Calculated properties

[BEEF-vdW, on RPBE's structures] TcCo5Al4(105) surface (space group #123): O adsorption energy (BEEF-vdW) = -1.15 eV
[BEEF-vdW, on RPBE's structures] LaSb(112) surface (space group #123): O adsorption energy (BEEF-vdW) = -1.62 eV
[BEEF-vdW, on RPBE's structures] NaCo4O8(0001) surface (space group #166) (remark: relaxed again to a volume 9% larger than its try's): O adsorption energy (BEEF-vdW) = 3.24 eV
[BEEF-vdW, on RPBE's structures] Co10GaB3(111) surface (space group #225): O adsorption energy (BEEF-vdW) = -0.52 eV
[BEEF-vdW, on RPBE's structures] YPdSi(021) surface (space group #59): O adsorption energy (BEEF-vdW) = -1.99 eV
[BEEF-vdW, on RPBE's structures] ScTi5N6(10-1) surface (space group #12): O adsorption energy (BEEF-vdW) = -0.52 eV
[BEEF-vdW, on RPBE's structures] Hf2Sb2H (space group C2/m), (20-1) surface: O adsorption energy (BEEF-vdW) = -1.66 eV
[BEEF-vdW, on RPBE's structures] Mn2Ni5Ge(041) surface (space group #55): O adsorption energy (BEEF-vdW) = 1.22 eV
[BEEF-vdW, on RPBE's structures] ZrPtGe(210) surface (space group #62): O adsorption energy (BEEF-vdW) = -1.19 eV, BEEF-vdW-computed energy of adsorption for OOH = 1.90 eV, BEEF-vdW adsorption energy difference E_ads(O) − E_ads(OOH) = -3.09 eV
[BEEF-vdW, on RPBE's structures] Hf2NiSi2(20-1) surface (space group #12): O adsorption energy (BEEF-vdW) = -1.83 eV, C adsorption energy (BEEF-vdW) = 1.47 eV, ΔE_C* − ΔE_O* from BEEF-vdW = 3.30 eV
[BEEF-vdW, on RPBE's structures] SmPd5As(001) surface (space group #123): O adsorption energy (BEEF-vdW) = 1.29 eV, BEEF-vdW-computed energy of adsorption for CO = -0.84 eV, BEEF-vdW adsorption energy difference E_ads(O) − E_ads(CO) = 2.13 eV
[BEEF-vdW, on RPBE's structures] Ti4CN3(100) surface (space group #221): O adsorption energy (BEEF-vdW) = -0.52 eV